Simulation summary

silicon-rich hydrogenated amorphous silicon nitride (SiN:H) with 13% H (modelled as Si52N56H16), reaction Si-H + HCl → Si-Cl + H2 of one molecule with one Si-H bond, at one 1.48 Å bond picked for a low transition state, with the attacked Si bonded to 1 H and 3 N, and the leaving H to 1 Si
functional: PBE0-D3(BJ) on r²SCAN+rVV10 geometries
remark: barely checked against measurements; the glass is a bond-switching model; probably about 0.2 eV too low, to judge by coupled cluster on molecules
E(TS) − E(free molecule) − E(empty glass): 0.74 eV
activation energy relative to the molecule's lowest-energy state next to the bond: 1.14 eV

low-cristobalite SiO₂(101) (single-silanol coverage: 4.9 nm⁻²), band of the rock of CH3 bonded to Si (mixed with the antisymmetric Si-C stretch of CH3 bonded to Si; the 2nd highest in wavenumber of 3 such; 2 modes per cell) at the reacting site before the step O-SiMe3* + MoO2Cl2 → O-MoO2Cl* + SiMe3Cl (earlier: SiMe3(NMe2) binds at O-H and loses NMe2 as HNMe2), 1.6 nm² cell
functional: r²SCAN+rVV10
remark: not checked against measurements
IIR per cell (E ⊥ surface): 0.2 km/mol

gaseous Ti(NCO)(NMe2)3, name: tris(dimethylamido)(isocyanato)titanium
functional: PBE0-D3(BJ)//ωB97X-D3(BJ)
remark: not checked against measurements
vertical ionization energy: 7.94 eV
adiabatic IP: 7.19 eV
electron affinity (adiabatic): 0.83 eV
VDE of the anion: 1.46 eV

HfO2 (Pca21), Ti on Hf's site next to interstitial O, charge -1, spin 1/2, about C1 symmetry
functional: DD-PBE0 on HSE06 geometries
remark: this charge is never the stable one; the electron may be partly the host's own
total spin population on the Hf atoms: -0.01 electrons
total spin population on the O atoms: 1.02 electrons
total spin population on the Ti atoms: -0.01 electrons

oxygen vacancy (V_O) close to the interface between amorphous Y₂O₃ and amorphous SiO₂, 1.7 Å into the amorphous Y2O3 from interface 1, at a site bonded to 4 Y, Fermi level at the VBM of amorphous Y2O3, against O2 molecules
functional: HSE06
remark: one site in one model; not checked against measurements
defect formation energy in charge state +1: 2.47 eV
defect formation energy in charge state 0: 6.35 eV

otherwise H-covered 4H-SiC(11-20), reaction H(g) + F* → HF(g) (abstraction by a radical) at a surface Si atom, a neighbouring C bears H, 1.07 nm² cell
functional: transition-state theory on HSE06-D3(BJ)//r²SCAN+rVV10
remark: r2SCAN+rVV10 missed its lab check on barriers; a barrierless path may exist; a lower path may exist
log10 of the reaction rate per free site in s⁻¹ from the gas at 1 Torr and 1100 °C: 0.0
log10 of the reaction rate per free site in s⁻¹ from the gas at 1 Torr and 1350 °C: 1.0
log10 of the reaction rate per free site in s⁻¹ from the gas at 1 Torr and 1600 °C: 1.7

the reaction HCOOH* + F* → HCOO* + HF* on Ir(211) precovered with 12.8 F per nm², 1.09 nm² cell
functional: RPBE//rev-vdW-DF2
remark: the layer rearranges into a higher form than its reference, and a lower one may exist
barrier height from the separately adsorbed reactants: 1.63 eV

interstitial Ga near the interface of amorphous Al2O3 on amorphous InGa3Zn2O8, 5.2 Å into the amorphous Al2O3 from interface 2, bonded to 4 O at charge +3, bonded to 1 O at charge +1
functional: HSE06
remark: one site in one model; one charge is only metastable; this method missed its lab check; includes rebonding
optical (vertical) transition level ε_opt(+2→+3) with respect to the valence band maximum of amorphous InGa₃Zn₂O₈: 1.36 eV
Franck-Condon relaxation energy in charge state +3 after the vertical transition from +2: 2.23 eV
configuration coordinate displacement ΔQ for the +3/+2 transition: 9.1 amu^½ Å